DFT results

Compound & Space group & Case & Functional & Remark & Result \\
\hline
bare TiSi2 (001) substrate (C54 phase) & - & O atom (bonded to O, and to Si of the surface) of intact adsorbed O2, at a coverage of 0.64/nm² & RPBE ΔSCF on r²SCAN+rVV10 geometries & its lab check passed, but had no case like this; the thin slab distorts; the surface is metastable, as it has a lower form; at best metastable, as a reacted form is lower & O 1s binding energy (referenced to the Fermi level, calibrated to one measured line) 531.41 eV \\
amorphous phase of InGaZnO4 (270 K/ps quench) & - & O atom (bonded to 1 In, 1 Ga and 2 Zn; 3.82 Å from the defect) at an O vacancy (charge 0; the missing O was bonded to 2 In and 1 Zn; nearest metals Zn at 1.7 Å, In at 1.9 Å, In at 2.4 Å, Zn at 2.9 Å and Zn at 3.1 Å) & LAK on r²SCAN geometries & such values missed their lab check; a learned potential made the glass & ¹⁷O NMR quadrupolar coupling parameter C_Q 3.12 MHz \\
amorphous In-Ga-Zn oxide (In:Ga:Zn = 1:3:6) & - & Zn atom (neighbours O at 1.94, 1.95 and 1.96 Å; H at 1.75 Å; nearest metal Ga at 2.88 Å; 1.75 Å from the defect) at interstitial H (charge 0; as H on metal; nearest metals Zn at 1.7 Å, Zn at 1.7 Å, Ga at 2.8 Å, Zn at 2.8 Å and Zn at 3.1 Å) & LAK on r²SCAN geometries & a learned potential made the glass; the structure isn't a minimum in HSE06; this form is never the stable one in HSE06 & s-orbital spin population in the atom's PAW sphere -0.006 electrons; p-orbital spin population in the atom's PAW sphere 0.014 electrons; d-projected spin population within the atomic PAW sphere 0.046 electrons \\
perovskite-type LaScO3 & - & (111) film, +2% epitaxial strain, P21/c structure, pseudocubic cell with a ≤ b ≤ c & r²SCAN+rVV10 & this method missed its lab check; r2SCAN+rVV10 missed a lab check of how strain shifts anatase's soft mode & soft TO mode frequency for E ∥ a 157 cm-1; soft-mode frequency ω_s in the b direction 157 cm-1; soft-mode wavenumber along c 133 cm-1; soft-mode fraction of the ionic dielectric constant along a 0.25; relative weight of the soft mode in the phonon part of the permittivity (E ∥ b) 0.25; fractional soft-mode contribution to ε_ion along c 0.54 \\
perovskite-type SrTiO3/CaZrO3 superlattice with (110) interfaces & - & 1 and 1 cation planes in turn, stress-free, space group Ccc2 & HSE06 on r²SCAN+rVV10 geometries & not checked against measurements & calculated bandgap 4.63 eV \\
the reaction Ir(hfac)(CO)2* + H* → Ir(CO)2* + Hhfac* on Ir(111) & - & Hhfac: hexafluoroacetylacetone (enol), hfac: hexafluoroacetylacetonate & RPBE//rev-vdW-DF2 & the saddle is only one stage's, and another may be higher; DFT didn't follow the whole path & E_TS − E_IS, with the reactants adsorbed separately as the initial state 1.14 eV \\
amorphous Ga2O3 & - & O atom (bonded to 3 Ga at 1.83 to 2.11 Å), defect-free, quenched sample 2 & LAK on r²SCAN geometries & such values missed their lab check; a learned potential made the glass & ¹⁷O NMR quadrupolar coupling parameter C_Q -3.75 MHz \\
Si & Fd-3m & As on Si's site at the extrinsic stacking fault on (111), charge 0, with its carrier, as in a heavily doped crystal & r²SCAN (VASP) & - & arsenic Bader net charge at the nearest site to the fault plane -1.1 e; distance from As on the site closest to the fault plane to its nearest Si neighbor 2.419 Å; off-site shift Δr(As) at the site closest to the fault 0.00 Å; Bader charge of As far from the fault -1.1 e; shortest nearest-neighbour distance d(As–Si) at a site remote from the fault 2.426 Å; distance of the As atom from its ideal site in the bulk-like region far from the fault 0.00 Å \\